Computed values

formula, space group, method, mean interband ε″ (800–2500 nm)
erbium cobalt silicide Er₂CoSi₂, #12, r²SCAN, 28
CaLaNiPd intermetallic, #38, r²SCAN, 29
FeCoAl2, P4/mmm, r²SCAN, 26
vanadium cobalt platinum hydride V₂CoPtH, #123, r²SCAN, 46
Hf2Ir2Au, P4/mbm, r²SCAN, 40
tantalum gallium germanide Ta₅Ga₂Ge, #140, r²SCAN, 32
Sc2Ru5SiB2, P4/mbm, r²SCAN, 34
TiSnBi, Fddd, r²SCAN, 43
IrPdPt intermetallic, #12, r²SCAN, 101
HfTi5C3, C2/m, r²SCAN, 21
calcium scandium telluride CaScTe₂, #166, r2SCAN+rVV10, 3.1
NbNiZn intermetallic, #51, r²SCAN, 40